Calculated properties

ordered Ba0.5Sr0.5O [P4mm] by DFT (r2SCAN) => modulus of volume elasticity 79 GPa, modulus of rigidity 43 GPa, Young's modulus (Y) 110 GPa